## AB-type thermal ALD process for Ru on Ru(10-11) (A = Ru(acac)2(CO)2, B = Al(CH3)3), doses: 10 Pa for 2 s then 100 Pa for 10 s, with 5 s purges, acac: acetylacetonate
a mean-field microkinetic model on optB88-vdW//rev-vdW-DF2 (worse than guessing on published processes) results
remark: this model missed its lab check; the precursor already loosens a ligand as it lands; the model has no sink for the precursor's carbon, so any that stays limits growth; no growth of Ru, with solid C favoured; that may be false, as this functional puts deposition too far uphill
net Ru growth per cycle (200 °C): 0.00 atoms/nm²
net Ru growth per cycle (300 °C): 0.00 atoms/nm²
net Ru growth per cycle (400 °C): 0.00 atoms/nm²